compound, case, theory, remark, result
mono-H-terminated Si(100)-(2×1) (one H bonded to each dimer atom), "etch step Cl2(g) → Cl (on its neighbour Si) + Cl (on the site's own Si), with the surface's Si-Si (the named bond) parted (the first reaction of Cl2 near the Si-Si dimer bond of (*Si)2(*SiH)SiH), lateral cell area of 1.18 nm²", rev-vdW-DF2//r²SCAN+rVV10, r2SCAN+rVV10 missed its lab check on barriers; another bond may react more easily, "barrier height measured from the adsorbed state 0.18 eV; TS energy relative to separated reactants -0.02 eV; reverse activation energy 3.22 eV; E_a,overall (largest rise from any state to a later one) 0.18 eV"
non-crystalline Al₂O₃ with 7.2 surface OH groups per square nanometer, "reaction O-H* + SiH3Cl → O-SiH2Cl* + H2, lateral cell area: 1.11 nm²", rev-vdW-DF2//r²SCAN+rVV10, r2SCAN+rVV10 missed its lab check on barriers; a higher saddle may lie on the way; includes a surface proton's move; one patch of a glass that a learned potential made; other bonds change too; the slab has a lower form, barrier height measured from the adsorbed state 1.02 eV
adsorbate-free GaP(110), "reaction Si (adatom) + Ga (top layer) → Si (top layer) + Ga (adatom) (an adatom's exchange into the top layer), 1.25 nm² slab cell", RPBE//r²SCAN+rVV10, not checked against measurements, "forward activation energy 0.46 eV; reverse activation energy 1.63 eV; E_a,overall (largest energy increase from any state to a later one) 0.47 eV"
(101) face of α-cristobalite (SiO₂) bearing 4.9 OCH₃ groups per square nanometer, "reaction BuSH → SBu* + H* (by S-H scission, opening one of the surface's Si-O bonds; BuSH = butanethiol), lateral cell area: 1.63 nm²", ωB97M-V//r²SCAN+rVV10, r2SCAN+rVV10 missed its lab check on barriers, barrier height measured from the adsorbed state 1.97 eV; TS energy relative to separated reactants 1.43 eV
hydrogen-covered 4H-SiC(000-1), "reaction H(g) + H* → H2(g) (abstraction by a radical) at a surface C atom, 0.98 nm² slab cell", ωB97M-V//r²SCAN+rVV10, r2SCAN+rVV10 missed its lab check on barriers, "ΔE‡ (from the adsorbed state) 0.22 eV; transition state energy with respect to the isolated reactants 0.31 eV; reverse barrier height with respect to the products in their adsorbed state 0.43 eV; maximum uphill energy along the full pathway through desorption, from any state to any later one 0.31 eV"
clean (100)-oriented TiN surface, "reaction MoCl5 → MoCl4* + Cl* at a full inhibitor layer of butyltrihydroxysilane (bound by Si(nBu)(OH)3 → SiC4H11O3* + ½ H2; 5.6 per nm²), lateral cell area: 1.78 nm²", optB88-vdW//r²SCAN+rVV10, "not checked against measurements; a surface atom is drawn up, over an unknown barrier; from a constrained structure, not a true saddle; its electronic state is in doubt; the adsorbed precursor is ionized, so this holds only at about one per cell", barrier height measured from the adsorbed state 5.47 eV
Cu₂O(100) with 5.6 bridging OH/nm² (model of native copper oxide), "reaction O-H* + Ru(EtCp)(dmpd) → O-Ru(dmpd)* + EtCpH (Ru(EtCp)(dmpd) = (2,4-dimethylpentadienyl)(ethylcyclopentadienyl)ruthenium), lateral cell area: 1.43 nm²", r²SCAN+rVV10, this method missed its lab check on barriers; a higher saddle may lie on the way; crowded by its periodic images, barrier height measured from the adsorbed state 1.82 eV
"amorphous WO3 with 4.1 OH per nm² (a model of tungsten's native oxide), carrying the product of O-H* + Ru(EtCp)2 → O-Ru(EtCp)* + EtCpH", "reaction Ru(EtCp)* + H2 → RuH(EtCp)* + H* (with that H on an atom that held the fragment), 1.46 nm² cell", r²SCAN+rVV10, "not checked against measurements; may be too low, as electrons probably enter the slab's coarsely sampled conduction band; one patch of a glass that a learned potential made", "barrier height measured from the adsorbed state 1.29 eV; TS energy relative to separated reactants 0.86 eV; reaction energy before product desorption, relative to the separated reactants 0.19 eV"
amorphous Si₃N₄ with 4.3×10¹⁴ cm⁻² NH₂ and 4.3×10¹⁴ cm⁻² NH, "reaction N-H* + SiMe2(nBu)(NMe2) → N-SiMe2(nBu)* + HNMe2 (SiMe2(nBu)(NMe2) = butyl(dimethylamino)dimethylsilane), lateral cell area: 2.33 nm²", rev-vdW-DF2//r²SCAN+rVV10, r2SCAN+rVV10 missed its lab check on barriers; its edge-sharing tetrahedra may be unusually reactive; one patch of a glass that a learned potential made; the slab has a lower form, barrier height measured from the adsorbed state 1.29 eV; TS energy relative to separated reactants 0.54 eV
uncovered MgO (100) crystal face, "etch step Cl2(g) → Cl (on 1 Mg) + Cl (on 1 O) (Cl2 breaking its Cl-Cl bond), periodic slab with a lateral area of 1.41 nm²", rev-vdW-DF2//r²SCAN+rVV10, not checked against measurements; a lower path may exist, barrier height ΔE‡ above the adsorbed pre-reaction complex 0.91 eV; barrier height relative to the separated reactants 0.21 eV; reverse activation energy 0.07 eV
hydroxylated monoclinic HfO₂(-111) with 2.3 terminal and 2.3 bridging OH/nm², "reaction O-SiMe2(NMe2)* + H2O → O-SiMe2(OH)* + HNMe2 (co-reactant's ligand exchange; following O-H* + SiMe2(NMe2)2 → O-SiMe2(NMe2)* + HNMe2; the grafted Si is bonded to one O of the surface), 1.31 nm² slab cell", r²SCAN+rVV10, this method missed its lab check on barriers; a higher saddle may lie on the way; the barrier may be largely the molecule's release from another site, ΔE‡ (from the adsorbed state) 2.42 eV; transition state energy with respect to the isolated reactants 1.11 eV; reverse barrier height with respect to the products in their adsorbed state 2.23 eV
"Ge(100)-(2×1), with one H on each dimer atom", "etch step (*Ge)2(*GeH)GeH + NH3(g) → (*Ge)(*GeH)GeH(NH2) + *GeH (NH3 breaking the Ge-Ge back bond), 1.28 nm² cell", HSE06-D3(BJ)//r²SCAN+rVV10, r2SCAN+rVV10 missed its lab check on barriers, barrier height ΔE‡ above the adsorbed pre-reaction complex 1.81 eV; barrier height relative to the separated reactants 1.53 eV; reverse activation energy 0.51 eV; overall activation barrier ΔE‡ (largest uphill difference between any state and a subsequent one) 1.81 eV
"H-covered Si(001)-2×1, with one P atom just under the site", "reaction SiH4(g) + H* → SiH3* + H2(g) (exchange with a surface group; the molecule's Si atom gives one of its own H atoms to the leaving group, and takes the surface's) at a surface Si atom, 2.36 nm² cell", RPBE//r²SCAN+rVV10, not checked against measurements, "ΔE‡ (from the adsorbed state) 2.18 eV; transition state energy with respect to the isolated reactants 2.35 eV; reverse barrier height with respect to the products in their adsorbed state 2.28 eV; maximum uphill energy along the full pathway through desorption, from any state to any later one 2.35 eV"
"Si₀.₅Ge₀.₅(100) with each Si–Ge dimer capped by OH at Si and H at Ge, alternating sides along the row", "etch step (*Ge)(*GeH)(*Si)Si(OH) + HF(g) + HF(g) → (*Ge)(*GeH)SiF(OH) + *SiH + HF(g) (HF breaking the Si-Si back bond, with a second HF as the proton's relay), attack on the 2.36 Å bond of Si, initial distances to O, Si, Ge and Ge of 1.66, 2.36, 2.40 and 2.47 Å respectively, 1.22 nm² slab cell", HSE06-D3(BJ)//r²SCAN+rVV10, r2SCAN+rVV10 missed its lab check on barriers; one random arrangement of the alloy, barrier height ΔE‡ above the adsorbed pre-reaction complex 1.71 eV; barrier height relative to the separated reactants 0.38 eV; energy barrier for the back reaction from the adsorbed product complex 1.53 eV
a-SiCN:H with 39 at.% H (modeled as Si₃₆N₂₂C₂₈H₅₄), "reaction Si-C + HCl → Si-Cl + H-C of one molecule with one Si-C bond, at the bond giving the lowest saddle point located", PBE0-D3(BJ) on r²SCAN+rVV10 geometries, "barely checked against measurements; the glass is a bond-switching model; probably about 0.2 eV too low, to judge by coupled cluster on molecules; the molecule may have easier ways to react", barrier to reaction from the molecule's energetically most favourable state beside the bond 0.31 eV
"hydroxylated anatase-phase TiO₂ (001), terminal OH site density 4.7 per nm²", "reaction O-H* + (O)2TiCl2* → (O)3TiCl* + HCl (later ligand exchange; following O-H* + TiCl4 → O-TiCl3* + HCl and then O-H* + O-TiCl3* → (O)2TiCl2* + HCl; the grafted Ti is bonded to two O of the surface), 1.28 nm² slab cell", r²SCAN+rVV10, this method missed its lab check on barriers; may be largely strain, forward activation energy 1.04 eV; reverse barrier relative to an intermediate state 0.52 eV